DFT results

Crystal; Symmetry; Method; Remark; Electron effective mass [mₑ]
Sr₃LaY₃O₉ (strontium lanthanum yttrium oxide); No. 146; DFT (LDA); -; 0.44
CaTl₂I₄ (calcium thallium iodide); No. 12; DFT (LDA); -; 0.44
CsKBi2O4; C2; DFT (r2SCAN); -; 0.79
In3Ga3P4As2; P3m1; r2SCAN-L; -; 0.14
YScF6; Fm-3m; mBEEF; doubtful; 2.48
Sr₂PCl; No. 166; DFT (PBEsol); -; 0.44
NaRhSe₂ (sodium rhodium selenide); No. 166; r2SCAN-L; -; 0.32
NaAgSe; F-43m; DFT (r2SCAN); -; 0.08
CaMg₅As₄ (calcium magnesium arsenide); No. 164; DFT (PBEsol); -; 0.35
ordered KLiS₀.₅Se₀.₅; No. 99; DFT (r2SCAN); -; 0.34
YSbV₂O₈; No. 3; DFT (PBEsol); -; 2.48
AgPCO; No. 11; rVV10; -; 0.74
K₂GeSeTe; No. 11; DFT (r2SCAN); -; 0.33
CuZnHgBSe₄; No. 82; hybrid DFT (HSE06); -; 0.13
RbAu3S2; P-3m1; mBEEF; -; 0.41
LaMoN₃ (lanthanum molybdenum nitride); No. 26; DFT (PBEsol); doubtful: it relaxed to a cell whose proportions differ from the given one's by over 8%; 0.40